Calculated properties

Zr at the Σ13 symmetric tilt grain boundary of bcc Mo with boundary plane (431) and tilt axis [-111], 1.01 nm² per solute atom
functional: RPBE
remark: the same calculation in r2SCAN missed its lab check
E<sub>seg</sub>,min (from a bulk Mo substitutional site, negative if bound): -0.84 eV